Simulation summary

Calculations on tetragonal silver vanadium germanide AgVGe (P4/nmm) with SevenNet-l3i5 (machine-learned potential) (remark: without LO-TO splitting) yield a highest-frequency Γ mode without LO–TO splitting of 281 cm^-1.

With PBEsol, we obtain for monoclinic Au4LaSc2Si4Y (C2/m) a frequency of the lowest Γ-point optical mode (negative values denote imaginary frequencies) of -125.4 cm^-1.

Calculations on trigonal AlGeO3 (P-31m) (at p = 10 GPa) with GW (G₀W₀@r2SCAN) yield a theoretical E_gap of 7.01 eV.

With HSE06, we obtain for orthorhombic vanadium silicide VSi2 (Fddd) (remark: doubtful: it includes the strain energy of another functional's geometry) a relative total energy (P6422 phase taken as zero) of 27.76 meV per atom.

Calculations on monoclinic thallium thorium tin sulfide Tl2ThSnS4 (P2/m) with r2SCAN+SOC yield an average electron effective mass of 0.35 m_0.

With PET-OMat-S (machine-learned potential), we obtain for tetragonal intermetallic CuAuIn4 (P4/mmm) a polycrystalline shear modulus in the Voigt-Reuss-Hill approximation of 22.54 GPa, a polycrystalline Young's modulus (Hill) of 59.26 GPa, an elastic stiffness constant C11 of 82.23 GPa, an elastic stiffness constant C12 of 35.02 GPa, an elastic stiffness constant C13 of 40.61 GPa and an elastic stiffness constant C33 of 83.25 GPa.

With HSE06, we obtain for tetragonal intermetallic ReInAl2 (I4/mmm) a K0 of 154 GPa.

Calculations on orthorhombic tungsten molybdenum silicide WMoSi (Pmmn) with HSE06 (remark: doubtful: it includes the strain energy of another functional's geometry) yield a ΔEf of -0.22 eV atom⁻¹.

With MACE-MPA-0 (machine-learned potential), we obtain for BaCo2B2 (I4/mmm) an average volume per atom of 15.6 Å^3/atom.

With r2SCAN, we obtain for tetragonal mercury zinc telluride Hg3Zn2Te5 (I-4m2) (-1.2% [001] uniaxial strain) a lattice constant a of 4.531 Å, a c-axis length of 31.66 Å, a calculated density of 7.004 g/cc, an avg. NN distance rNN of 2.734 Å, a shortest Te nearest-neighbour distance of 2.673 Å and a distance from tellurium to the furthest atom in its first coordination sphere of 2.830 Å.

As measured, unstrained AlCo2Ti (Fm-3m) has a saturation moment per atom of 0.177 μB (at 4.2 or 5 K). Calculations on Heusler AlCo2Ti (Fm-3m) (+2% [110] uniaxial strain) with HSE06 (remark: doubtful) yield a total magnetic moment per atom of 0.25 μB/atom.

With PBEsol, we obtain for tetragonal Ba2BrH2I (P4mm) (remark: without LO-TO splitting) a highest-frequency Γ mode without LO–TO splitting of 832 cm^-1.